DFT results

| Formula | Space group | System | Method | Remark | ¹¹⁵In nuclear quadrupole coupling constant [MHz] | Quadrupole asymmetry parameter |
|---|---|---|---|---|---|---|
| InGaZnO4 | P2/m | interstitial F, Ga and Zn ordered in rows, charge +2, spin 3/2, about Cs symmetry, nucleus: In with 6 O at 2.14 to 2.25 Å, 6.61 Å from the atom with the most spin, mean of 2 alike | DFT-HSE06 | the sign means little, as η is near 1 | 145 | 0.90 |